With DFT-r2SCAN, we obtain for HfNiRu2B (P4/mmm) a d_NN(Ni–B) of 1.91 Å, a d_NN(Ru–B) of 2.06 Å and a d_NN(Hf–Ru) of 2.81 Å.

Calculations on orthorhombic La3RhAg intermetallic (No. 63) with DFT-r2SCAN yield a d_NN(La–Rh) of 2.73 Å and a d_NN(La–Ag) of 3.36 Å.

Calculations on rhombohedral potassium sodium actinium bromide KNa2AcBr6 (No. 146) with r²SCAN+rVV10 yield a d_NN(Na–Br) of 2.89 Å, a d_NN(Ac–Br) of 3.04 Å and a d_NN(K–Br) of 3.19 Å.

With DFT-r2SCAN, we obtain for cubic lithium europium iridium hydride LiEuIrH6 (No. 216) a d_NN(Ir–H) of 1.67 Å, a d_NN(Eu–H) of 2.55 Å and a d_NN(Li–H) of 2.55 Å.

Calculations on trigonal rubidium silver aluminum iodide RbAgAl2I8 (No. 147) with r²SCAN+rVV10 yield a d_NN(Al–I) of 2.54 Å, a d_NN(Ag–I) of 3.02 Å and a d_NN(Rb–I) of 4.14 Å.

With DFT-r2SCAN, we obtain for Nb5Rh4Pt (P4/mmm) a d_NN(Nb–Rh) of 2.78 Å and a smallest platinum–platinum separation d_min of 2.84 Å.

With DFT-r2SCAN, we obtain for monoclinic Sc2Co intermetallic (No. 12) a d_NN(Sc–Co) of 2.59 Å.

Calculations on orthorhombic SrMgCu10 intermetallic (No. 47) with DFT-r2SCAN yield a smallest copper–copper separation d_min of 2.42 Å, a d_NN(Mg–Cu) of 2.69 Å and a d_NN(Sr–Cu) of 2.99 Å.

With r²SCAN+rVV10, we obtain for tetragonal RaSeS2 (No. 113) a d_NN(Se–S) of 2.23 Å and a d_NN(Ra–S) of 3.33 Å.

With DFT-r2SCAN, we obtain for tetragonal zirconium silicide Zr5Si3 (No. 140) a smallest silicon–silicon separation d_min of 2.67 Å, a smallest zirconium–zirconium separation d_min of 2.67 Å and a d_NN(Zr–Si) of 2.76 Å.

With r²SCAN+rVV10, we obtain for monoclinic rubidium plutonium chloride Rb3PuCl7 (No. 8) a d_NN(Pu–Cl) of 2.64 Å and a d_NN(Rb–Cl) of 3.14 Å.

With DFT-r2SCAN, we obtain for cubic Ni7Rh intermetallic (No. 225) a smallest nickel–nickel separation d_min of 2.50 Å and a d_NN(Ni–Rh) of 2.50 Å.

With r²SCAN+rVV10, we obtain for orthorhombic SbOF3 (No. 74) a d_NN(Sb–F) of 1.88 Å and a d_NN(Sb–O) of 1.93 Å.

Calculations on tetragonal UCeSbN2 (No. 107) with DFT-r2SCAN yield a d_NN(U–N) of 2.20 Å, a d_NN(Ce–N) of 2.34 Å and a d_NN(U–Sb) of 3.43 Å.

Calculations on cubic hafnium zirconium nitride Hf3ZrN3 (No. 217) with DFT-r2SCAN yield a d_NN(Hf–N) of 2.19 Å and a d_NN(Zr–N) of 2.29 Å.

With DFT-r2SCAN, we obtain for orthorhombic yttrium manganese selenide YMn2Se4 (No. 63) a d_NN(Mn–Se) of 2.54 Å and a d_NN(Y–Se) of 2.83 Å.